[GFN1-xTB (tight binding)] Pb4SnSe2Te3 in R3m, -4.5% biaxial strain in the (0001) plane: energy relative to the unstrained cell = 26.79 meV/atom, mean in-plane stress, positive in tension = -3.336 GPa
[PBEsol] Rb2LiBi in Cmcm, +2% biaxial strain in the (001) plane, other dimensions held: energy relative to the unstrained cell = 2.846 meV/atom, mean in-plane stress, positive in tension = 0.540 GPa
[r2SCAN] titanium dioxide(B) in C2/m, +1% uniaxial strain along [010]: energy relative to the unstrained cell = 0.932 meV/atom, uniaxial stress, positive in tension = 2.507 GPa
[r2SCAN] Ba2CdB2O6 in C2/m, +1% uniaxial strain along [010]: energy relative to the unstrained cell = 0.685 meV/atom, uniaxial stress, positive in tension = 1.614 GPa
[r2SCAN] thortveitite-type indium germanate, +3.6% shear strain between [100] and [010]: energy relative to the unstrained cell = 2.652 meV/atom, shear stress = 1.818 GPa
[PET-OMAD-S (machine-learned potential)] In2GaAlP3Sb in Cm, +2% biaxial strain in the (001) plane, other dimensions held: energy relative to the unstrained cell = 8.325 meV/atom, mean in-plane stress, positive in tension = 2.578 GPa
[PET-MAD-S 1.6 (machine-learned potential)] Mg2CdHgS2Se2 in Pmm2, -1.5% biaxial strain in the (010) plane: energy relative to the unstrained cell = 2.947 meV/atom, mean in-plane stress, positive in tension = -1.190 GPa
[MACE-MPA-0 (machine-learned potential)] lanthanum ditelluride in C2/m, +1.5% uniaxial strain along [100]: energy relative to the unstrained cell = 0.395 meV/atom, uniaxial stress, positive in tension = 0.212 GPa
[HSE06] BaSb2O6 in P4/mmm, -1% biaxial strain in the (001) plane: energy relative to the unstrained cell = 3.258 meV/atom, mean in-plane stress, positive in tension = -3.844 GPa
[PBEsol] Cd3HgTl4Cl4 in I-42m, +2.4% biaxial strain in the (001) plane: energy relative to the unstrained cell = 4.471 meV/atom, mean in-plane stress, positive in tension = 1.041 GPa
[r2SCAN] YSc2AlN4 in Cmmm, +2.4% biaxial strain in the (010) plane: energy relative to the unstrained cell = 12.52 meV/atom, mean in-plane stress, positive in tension = 7.010 GPa
[HSE06] FeNiP in P-62m, +1.8% shear strain between [11-20] and [0001] (remark: doubtful): energy relative to the unstrained cell = 0.737 meV/atom, shear stress = 1.084 GPa
[LDA] InAl5AsSb5 in P3m1, -1.5% biaxial strain in the (11-20) plane: energy relative to the unstrained cell = 4.708 meV/atom, mean in-plane stress, positive in tension = -1.796 GPa
[PBEsol] HgMg3Se3Te in P3m1, +2.4% biaxial strain in the (11-20) plane: energy relative to the unstrained cell = 6.073 meV/atom, mean in-plane stress, positive in tension = 1.474 GPa
[MS1] L12-ordered Au3Cu, +1.2% shear strain between [110] and [001]: energy relative to the unstrained cell = 0.039 meV/atom, shear stress = 0.251 GPa
[PET-OMat-S (machine-learned potential)] BaCu3O4 in Cmmm, +3% biaxial strain in the (010) plane, other dimensions held: energy relative to the unstrained cell = 14.51 meV/atom, mean in-plane stress, positive in tension = 4.697 GPa
[PBEsol] Ag3AuTeSe in R3, -1.6% biaxial strain in the (0001) plane: energy relative to the unstrained cell = 3.528 meV/atom, mean in-plane stress, positive in tension = -1.566 GPa
[r2SCAN] InGaY2N4 in R3m, +3.6% uniaxial strain along [11-20]: energy relative to the unstrained cell = 6.975 meV/atom, uniaxial stress, positive in tension = 3.694 GPa
[PET-OMat-S+D3(BJ) (machine-learned potential)] LiYCl4 in C2/m, -1% uniaxial strain along [010]: energy relative to the unstrained cell = 0.377 meV/atom, uniaxial stress, positive in tension = -0.492 GPa
[LDA] Al2BP2As in P3m1, +1% biaxial strain in the (0001) plane, other dimensions held: energy relative to the unstrained cell = 2.447 meV/atom, mean in-plane stress, positive in tension = 2.173 GPa
[r2SCAN+D3(BJ)] 3R-WS2 in R3m, +2.4% uniaxial strain along [11-20]: energy relative to the unstrained cell = 7.163 meV/atom, uniaxial stress, positive in tension = 5.268 GPa
[PBEsol] GaAs in P42/mnm, +3.6% biaxial strain in the (001) plane: energy relative to the unstrained cell = 22.94 meV/atom, mean in-plane stress, positive in tension = 3.963 GPa
[MACE-MPA-0 (machine-learned potential)] GaAlN2 in R-3m, +0.75% uniaxial strain along [0001]: energy relative to the unstrained cell = 0.772 meV/atom, uniaxial stress, positive in tension = 3.658 GPa
[SevenNet-l3i5 (machine-learned potential)] Ti2RhPtGa2 in P-6m2, +0.8% biaxial strain in the (0001) plane: energy relative to the unstrained cell = 1.675 meV/atom, mean in-plane stress, positive in tension = 2.168 GPa